DFT results

monoclinic MgV3O(PO4)3 (P21/m, #11); hybrid DFT (HSE06); maximum absolute site-projected moment within V spheres 1.58 Bohr magnetons